transition-state theory on rev-vdW-DF2//r2SCAN+rVV10 (no better than guessing on published processes) gives the initial uptake of MoO2Cl2 after the inhibitor pivalic acid (100 Pa; a full layer wherever it stays) on uncovered Mo(110) vs. NH2/NH-terminated amorphous Si3N4 (4.3 and 4.3 per nm² respectively) (p_precursor = 10 Pa) (remark: this method missed its lab check on sticking probabilities; first steps on ideal surfaces, not a film's selectivity; one patch of a glass that a learned potential made; the limits are for a further step that takes 1 s or no time; the slab has a lower form; this approach missed its lab check on selectivity; uptake on Si3N4 may be too low) a log10 uptake-rate ratio, Mo(110) over Si3N4, at 250 °C (lower bound) of 18.6 and an upper estimate of log10 of the uptake rate on Mo(110) relative to Si3N4 at 250 °C of 36.5.